## perfect crystal of fcc Cu, pulled normal to (111) at 0 K with the lateral lattice held and no shear, in its smallest cell, which allows no slip, tension positive
RPBE results
normal stress at 0% strain: 0.0 GPa
normal stress at 3% strain: 5.4 GPa
normal stress at 6% strain: 9.6 GPa
normal stress at 9% strain: 13.0 GPa
normal stress at 12% strain: 15.6 GPa
normal stress at 15% strain: 17.3 GPa

## Σ7 (321)[-111] symmetric tilt grain boundary in bcc W, pulled along its normal at 0 K with the lateral lattice held, 60-site bicrystal 5.5 Å across at its narrowest with boundaries 13 Å apart, 450 eV cutoff, strain counted from the clean bicrystal's length, tension positive
RPBE results
remark: not fully relaxed
normal stress at 11.25% strain: 20.1 GPa
normal stress at 12% strain: 14.9 GPa

## a perfect crystal of fcc Ir, pulled normal to (113) at 0 K with the lateral lattice held and no shear, in its smallest cell, which allows no slip, tension positive
r2SCAN meta-GGA results
normal stress at 18% strain: 51.9 GPa
normal stress at 18.75% strain: 51.9 GPa
normal stress at 19.5% strain: 51.8 GPa
normal stress at 21% strain: 51.6 GPa
normal stress at 24% strain: 50.6 GPa
normal stress at 27% strain: 49.0 GPa

## bcc Mo Σ3(111)[1-10] STGB (interstitial N at the boundary), one N atom per 0.17 nm² of boundary, pulled along its normal at 0 K with the lateral lattice held, 30-site bicrystal 4.5 Å across at its narrowest with boundaries 14 Å apart, strain counted from the clean bicrystal's length, tension positive
RPBE results
normal stress at 18% strain: 29.8 GPa
normal stress at 18.75% strain: 30.4 GPa

## Bi segregated to a substitutional site at the Σ5 (210)[001] STGB in fcc Al, one Bi atom per 0.18 nm² of boundary, pulled along its normal at 0 K with the lateral lattice held, 32-site bicrystal 4.0 Å across at its narrowest with boundaries 15 Å apart, strain counted from the clean bicrystal's length, tension positive
DFT (PBEsol) results
remark: not fully relaxed; a rearranged structure's, as it has already given way in part
normal stress at 21% strain: 3.9 GPa

## perfect crystal of CsCl-type IrAl, pulled normal to (111) at 0 K with the lateral lattice held and no shear, in its smallest cell, which allows no slip, tension positive
RPBE results
normal stress at 18% strain: 29.0 GPa
normal stress at 21% strain: 29.8 GPa
normal stress at 24% strain: 30.4 GPa
normal stress at 27% strain: 30.7 GPa
normal stress at 30% strain: 30.7 GPa
normal stress at 30.75% strain: 30.7 GPa